First-principles data

a (001)-oriented Ni₅Pt₂ surface [No. 12] (17.0 Å thick layer) was studied in PBEsol, where its theoretical band gap equals 0.00 eV.
Within LDA, a (100)-oriented BaCaOSb₂Sr₂ surface [No. 107] (4.9 Å thick layer) is found to have an ionization energy of 2.20 eV.
Within LDA, BiSc₄SeTe₂ [No. 139] (remark: doubtful: it includes the strain energy of another functional's geometry) is found to have an energy of mixing from Sc4BiTe3 and Sc4BiSe3 in the I4/mmm structure of 15.67 meV/atom.
The (010) surface of SrAgCrTe3 [P21/m] (8.4 Å film) was studied in LDA, where its net magnetic moment equals 0.50 μB/atom.
a (110)-oriented CoPt surface [No. 141] (9.2 Å thick layer) was studied in HSE06, where its work function equals 4.63 eV.
Within vdW-DF2, the Sb_Pt defect in Pt (substituted fraction x = 1/27) (remark: doubtful) is found to have a substitution energy of -0.19 eV.
The Ta_Mo defect (site 3 of 3) in Mo₃S₇TeTi [No. 156] (substituted fraction x = 1/9) was studied in rVV10, where its lattice constant a equals 3.281 Å, its lattice constant c equals 25.34 Å, its mean distance from the doped site to its 6 nearest neighbours equals 2.477 Å and its change in volume per atom equals 0.508 %.
Within PET-OMat-S (machine-learned potential), the Sb_Sn defect in Sn₃Y₅ [No. 193] (substituted fraction x = 1/12) is found to have a substitution energy of -0.50 eV.
Within PBEsol, MgLaGa2Al [I-4m2] (remark: without LO-TO splitting) is found to have a highest zone-center phonon frequency of 283 cm-1.
Within PET-MAD-S 1.6 (machine-learned potential), the (110) surface of YScPd2 [P4/mmm] (4.7 Å film) is found to have a surface energy of 1.08 J/m2.
B₃Ga₂P₅ [No. 8] was studied in PBEsol, where its hole mass (harmonic mean over directions) equals 0.280 m_e and its median energy of the optical transitions equals 4.952 eV.
Within PBEsol, Co3NiSiGe [Pmn21] is found to have a formation energy of -0.39 eV/atom.
The Zn_Ga defect in Co₃Ga₂La [No. 191] (substituted fraction x = 1/12) was studied in PBEsol, where its substitution energy equals 0.75 eV.
Within MEAM (force field), Cu₃Pd₈ [No. 12] is found to have a shear modulus (Hill average) of 41.26 GPa, a Young's modulus (Hill average) of 115.2 GPa, a Poisson's ratio (Hill average) of 0.396, a longitudinal speed of sound in a polycrystal of 4.566 km/s, a transverse speed of sound in a polycrystal of 1.895 km/s and an elastic Debye temperature of 266.8 K.
Within PBEsol, the (110) surface of Mg2La3In [P4/mmm] (13.8 Å film) is found to have a density of states within about 0.2 eV of the Fermi level of 1.103 states/eV per atom.
Nb substituting for V in MgCu2V2O8 [C2/m] (1 in 4) was studied in BEEF-vdW (remark: not the ground state; doubtful: it includes the strain energy of another functional's geometry), where its substitution energy equals -1.10 eV.
Within revTPSS, Hg2MgO3 [Cmc21] (remark: doubtful: it includes the strain energy of another functional's geometry) is found to have a formation energy of -0.98 eV/atom.
a (100)-oriented CoTi₄ surface [No. 87] (7.0 Å thick layer) was studied in BEEF-vdW, where its work function equals 3.74 eV.
The neutral v_Sc defect (site 3 of 3) in ordered ScSe₀.₈S₀.₂ [No. 71] (periodic cell with 30 atoms) was studied in LDA, where its density of states within about 0.4 eV of the Fermi level equals 0.583 states/eV per atom.
Pb₂S₃Se₅Sn₆ [No. 8] was studied in LDA, where its hole mass (harmonic mean over directions) equals 0.190 m_e.
Within HISS, the (100) surface of Au3Ag5 [I-4m2] (6.1 Å film) is found to have a work function of 4.36 eV.
a (001)-oriented GaInTe₃ surface [No. 14] (11.0 Å thick layer) was studied in r2SCAN, where its electron affinity equals 4.24 eV.
MoSiZr [No. 62] was studied in LDA, where its density of states within about 0.4 eV of the Fermi level equals 0.480 states/eV per atom.
The neutral La_Cu defect (4-fold site) in Cu₇LaO₁₂ [No. 204] (periodic cell with 40 atoms) was studied in r2SCAN, where its density of states within about 0.4 eV of the Fermi level equals 0.366 states/eV per atom.